At the DD-RSH-CAM level, P substituting for Zr (P_Zr) in HfZrO4 [P-1] (chemically ordered alloy) shows a d_NN(P–O) at q = +1 of 1.52 Å, a displacement of P from the lattice site in charge state +1 of 0.68 Å, a d_NN(P–O) at q = -1 of 1.62 Å and a displacement of P from the lattice site in charge state -1 of 0.62 Å.

According to r²SCAN-D4//ωB97X-D3(BJ), the gas-phase ion-pair formation e⁻ + Et2O → CH3CHOCH2CH3⁺ + H⁻ + e⁻ (parent molecule: diethyl ether) (remark: not checked against measurements) has a thermochemical reaction threshold ΔE(0 K) of 9.32 eV.